{"formula": "Na₈Al₆Si₆O₂₅", "sg": "R3", "xc": "HSE06", "magnetic moment [μ_B/atom]": 0.00}
{"formula": "GeV₂O₆", "sg": "P1̄", "xc": "r²SCAN+U", "remark": "the magnetic order is undecided", "magnetic moment [μ_B/atom]": 0.22}
{"formula": "Zr₉Mo₄O₃", "sg": "P6₃/mmc", "xc": "r²SCAN", "magnetic moment [μ_B/atom]": 0.00}
{"formula": "D8m Mo₅Si₃", "xc": "r²SCAN", "magnetic moment [μ_B/atom]": 0.00}
{"formula": "Mn₂SiO₄ olivine", "xc": "HSE06", "magnetic moment [μ_B/atom]": 0.00}
{"formula": "NiSb2", "sg": "Pnnm", "xc": "r²SCAN", "magnetic moment [μ_B/atom]": 0.00}
{"formula": "Ni₂Ge₃O₈", "sg": "P2₁/c", "xc": "r²SCAN+U", "magnetic moment [μ_B/atom]": 0.00}
{"formula": "MgAl2S4", "sg": "R-3m", "xc": "r²SCAN+rVV10", "magnetic moment [μ_B/atom]": 0.00}